{"compound": "gaseous Zr(vinyl)(NMe2)3⁻", "system": "doublet, anion of: tris(dimethylamido)(vinyl)zirconium", "method": "ωB97X-D3(BJ)", "remark": "the ion is at best metastable", "Zr partial atomic charge (Hirshfeld) [e]": 0.57, "Hirshfeld charge on the vinyl group [e]": -0.56, "min. Hirshfeld charge, single NMe2 ligand [e]": -0.35, "maximum Hirshfeld charge among the dimethylamido ligands [e]": -0.32, "Zr Hirshfeld spin population": 0.51, "sum of Hirshfeld atomic spin populations over the vinyl ligand": 0.39}